crystal & space group & functional & formation energy from the elements [eV atom⁻¹] \\
\hline
CoZnGe & P4$_{2}$/mmc & r²SCAN & -0.01 \\
Cu$_{2}$UO$_{2}$(PO$_{4}$)$_{2}$ & C2/m & r2SCAN+U & -2.34 \\
K$_{2}$TlCrCl$_{6}$ & P2$_{1}$/c & r2SCAN+U+rVV10 & -1.71 \\
Sc2PO & R-3m & r²SCAN & -2.27 \\
CuAg$_{4}$ & P4/nmm & r²SCAN & 0.03 \\
Sc3Zr3FeSb2 & P-62m & r²SCAN & -0.56 \\
SrRh$_{5}$P$_{3}$ & Cmcm & r²SCAN & -0.87 \\
K2Ag2F5 & C2/m & r²SCAN & -2.02 \\
C$_{25}$H$_{20}$N$_{2}$O$_{8}$ & P1 & r2SCAN+rVV10 & -0.18 \\
HfZn$_{5}$ & P$\bar{6}$2m & r²SCAN & -0.10 \\
K$_{2}$HgPdBr$_{6}$ & P2$_{1}$/c & r2SCAN+rVV10 & -1.07 \\
SrPd$_{2}$GaSb & P4/nmm & r²SCAN & -0.81 \\
Pd6GaBi & P4/mmm & r²SCAN & -0.37 \\
Cs$_{3}$NaV$_{2}$Br$_{9}$ & C2/m & r2SCAN+U+rVV10 & -1.60 \\
barium hexafluorozirconate (BaZrF$_{6}$) & R$\bar{3}$ & r²SCAN & -4.14 \\
LiZnAlF$_{6}$ & P$\bar{3}$1c & r²SCAN & -3.26 \\
Yb$_{3}$Pt$_{2}$Ga$_{9}$ & Immm & r²SCAN & -0.70 \\
ScPd9Bi2 & P4/mmm & r²SCAN & -0.45 \\
Sc2PdGe & Fm-3m & r²SCAN & -0.85 \\
Cs$_{3}$Ce$_{3}$ThTe$_{8}$ & R$\bar{3}$m & r2SCAN+rVV10 & -1.62 \\
AgPuRuO$_{6}$ & C2/c & r2SCAN+U & -1.62 \\
Rb$_{3}$TlTh$_{2}$S$_{6}$ & C2/m & r2SCAN+rVV10 & -1.78 \\
Na3Tl3SrI8 & R-3m & r2SCAN+rVV10 & -1.25 \\
Sr$_{4}$TeSe$_{3}$ & P2/c & r2SCAN+rVV10 & -2.28 \\